Computed values

We ran r2SCAN on Pd5Ni4 in Immm (spins alternating (100) planes) and found that its density of states within about 0.4 eV of the Fermi energy is 0.919 states/eV per atom, its maximum site-projected spin moment is 0.994 Bohr magnetons and its ΔE relative to the ferromagnetic (FM) start is 44.48 meV per Ni atom.